When the monoclinic cupric oxide(111) surface in C2/c is calculated with r2SCAN+U+rVV10, the γ_surf is 1.26 J/m^2.

We ran r2SCAN on tetragonal Na2ZnGeTe4 in I-4 and found that its formation energy from the elements is -0.60 eV/atom.

We ran HSE06 on triclinic NaLiLa4Co2O12 in P-1 and found that its theoretical bandgap is 1.80 eV.

We ran r2SCAN on cubic Ho2Hf2O7 in Fd-3m and found that its average volume per atom is 12.8 Å3/atom.

We ran r2SCAN on the triclinic MgMo9Zn7Al18Ge(42-1) surface in P1 and found that its γ_surf is 1.73 J/m^2.

We ran r2SCAN+rVV10 on the (11-1) surface of CuHgZnBeAlTe5 in C2 and found that its γ_surf is 0.51 J/m^2.

When orthorhombic palladium ditelluride (PdTe2) in Pnnm is calculated with r2SCAN, the shear modulus μ is 17 GPa and the elastic modulus is 47 GPa.

When tetragonal PrSbTe in P4/nmm is calculated with r2SCAN (remark: 4f levels left out), the theoretical bandgap is 0.00 eV.

We ran r2SCAN+rVV10 on HgBe3Br6 in R-3 and found that its average volume per atom is 28.2 Å3/atom.

When triclinic Cs4Ta2Ni3Zn2As7 in P1 is calculated with r2SCAN+rVV10, the theoretical bandgap is 0.00 eV.

We ran r2SCAN on tetragonal copper(I) selenide (Cu2Se) in P4212 and found that its ρ is 6.00 g/cm^3, its decomposition energy ΔE_d (compound minus competing phases) is 39 meV per atom and its cohesive energy (E_coh) is 3.56 eV/atom. As measured, Cu2Se (phase not stated) has a cohesive energy of 3.34 eV per atom (heats of formation). As measured, Cu2Se (α, Fm-3m) has a density of 7.1 g/cm³.

We ran r2SCAN+rVV10 on tetragonal Th3ON2Te2 in P-4m2 and found that its ρ is 9.35 g/cm^3, its decomposition energy ΔE_d (compound minus competing phases) is 10 meV per atom and its cohesive energy (E_coh) is 6.93 eV/atom.

We ran r2SCAN on the monoclinic K4PtO5(20-3) surface in C2 and found that its IP is 3.57 eV.

We ran r2SCAN on Ru15RhSi16 in Fm-3m and found that its shear modulus μ is 131 GPa and its elastic modulus is 341 GPa.

When Ca36IrN11Te18 in P321 is calculated with HSEsol, the theoretical bandgap is 2.40 eV.

We ran r2SCAN on the (112) surface of Ba5Pt2Ga2O5 in I4/mmm and found that its γ_surf is 0.64 J/m^2.

When tetragonal Zr2GeAsSeS in P-4m2 is calculated with LDA, the net spin moment is 0.00 μ_B/atom.

When trigonal Na2Zn11S12 in P-3m1 is calculated with r2SCAN+rVV10, the average volume per atom is 19.3 Å3/atom.

When HoNi4Zn in F-43m is calculated with r2SCAN, the average volume per atom is 13.2 Å3/atom.

When the cubic TbCu4Ag(311) surface in F-43m is calculated with r2SCAN, the γ_surf is 1.51 J/m^2.

We ran r2SCAN, against HSE06's band edges on a Na interstitial defect in orthorhombic hafnium silicate (HfSiO4) in Cmcm and found that its E_C − E_D is 0.56 eV and its depth of the defect's deepest level from the nearer band edge is 0.56 eV.

We ran r2SCAN+rVV10 on NaIrS2 in R-3m and found that its ρ is 6.63 g/cm^3, its decomposition energy ΔE_d (compound minus competing phases) is 14 meV per atom and its cohesive energy (E_coh) is 4.56 eV/atom.

We ran an optimally tuned hybrid (PBE-based) on trigonal InGeSe3 in P-31m and found that its SR exact-exchange weight from optimal tuning is 25.9 % and its Wannier function spread (tuning orbital) is 5.83 Å².

When the rhombohedral Rh8CdZn7Sb8(0001) surface in R-3m is calculated with RPBE (remark: relaxed again to a volume 8% larger than its try's), the H adsorption energy (RPBE) is -0.01 eV.

When hexagonal aluminum diboride (AlB2) in P6/mmm (face: (0 0 1)) is calculated with r2SCAN+rVV10, with faces that a learned potential relaxed and DFT didn't, the 5 nm particle formation energy from slabs optimized with a machine learning potential rather than DFT is 0.076 eV/atom.

We ran r2SCAN on MoO3 in C2 and found that its net spin moment is 0.00 μ_B/atom.

When the monoclinic Ca6Ag2SnTe3(131) surface in C2/m is calculated with r2SCAN+rVV10, the IP is 3.68 eV.

When the perovskite YGaO3(010) surface in Pnma (against: GaAs) is calculated with r2SCAN (remark: about 0.8 eV less on a face of like energy), the ionization energy (IE) calculated with a semilocal XC functional is 7.05 eV and the E_vac − E_CBM (semilocal DFT) is 2.28 eV.

We ran r2SCAN on the tetragonal Ti2Fe4AlSb(211) surface in P4/mmm (NSP calculation) and found that its γ_surf is 2.91 J/m^2.

When trigonal TaNb2Re3 in P-3m1 is calculated with r2SCAN, the ρ is 15.79 g/cm^3, the decomposition energy ΔE_d (compound minus competing phases) is 1 meV per atom, the cohesive energy (E_coh) is 7.65 eV/atom and the D(E_F) is 0.22 per eV per atom.

When the trigonal V3GaSi5(20-21) surface in P3121 is calculated with r2SCAN, the γ_surf is 2.13 J/m^2.

We ran r2SCAN on hexagonal Ta2FeAl3 in P63/mmc and found that its formation energy from the elements is -0.37 eV/atom.